First-principles data

Compound; Space group; System; Method; Remark; Result
MgPdGa; P6̄2m, No. 189; (101̄0) face, film thickness 14.9 Å; HSE06 hybrid DFT; doubtful: it includes the strain energy of another functional's geometry; surface formation energy 1.1 J/m2
CoTeBr; Cm; -; DD-PBE0; -; "calculated largest spacing between adjacent energy levels near the Fermi level 1.285 eV; calculated electronic gap between occupied and empty levels 1.285 eV"
Ba₂CrNbO₆; Fm3̄m, No. 225; point defect Co_Cr, substituted fraction x = 1/4; r2SCAN meta-GGA; not the ground state; "a-axis lattice constant 8.059 Å; average bond length at the dopant site (6 nearest neighbors) 2.040 Å; volumetric strain based on volume per atom 0.182 %"
TaRuCo2; I4/mmm; (100) surface, 9.2 Å film; HISS; doubtful: it includes the strain energy of another functional's geometry; surface formation energy 3.4 J/m2
Heusler TiCo₂Al; -; point defect Ta_Co, x_Ta = 25%; DFT (PBEsol); -; "average bond length at the dopant site (8 nearest neighbors) 2.740 Å; volumetric strain based on volume per atom 10.78 %"
ordered Mg₀.₃₇₅Cd₀.₁₂₅Zn₀.₅S; P3m1, No. 156; neutral point defect V_Mg (site 2 of 3), 64-atom cell, μ_i = μ_i(pure element); r2SCAN meta-GGA; -; ΔE_f 6.3 eV
TiNbO₄; Pmma, No. 51; (100) face, film thickness 7.8 Å; DFT-LDA; doubtful; workfunction 4.3 eV
BaCuAs; I41md; (110) surface, 7.8 Å film; HSE06 hybrid DFT; -; surface formation energy 0.6 J/m2
TlIn₄I₅; Immm, No. 71; -; HSE06 hybrid DFT; -; cell volume per atom 44 Å3/atom
Sc2Ni2O7; Fd-3m; Co substituting for Ni, 1 in 8; HSE06 hybrid DFT; -; "a-axis lattice constant 9.417 Å; average bond length at the dopant site (6 nearest neighbors) 1.845 Å; volumetric strain based on volume per atom 0.128 %"
VCu2; P6/mmm; (10-10) surface, 7.2 Å film; DFT (PBEsol); -; density of states within about 0.2 eV of the Fermi energy 0.970 states/eV per atom
Co₂AgCu; I4/mmm, No. 139; neutral point defect V_Ag, 36 atoms per supercell; DFT (PBEsol); -; "density of states within about 0.4 eV of the Fermi energy 1.137 states/eV per atom; spin polarisation in the vicinity of the Fermi level -73.27 %; total spin magnetic moment of the cell 31.28 μ_B; largest atomic spin magnetic moment 1.782 μ_B"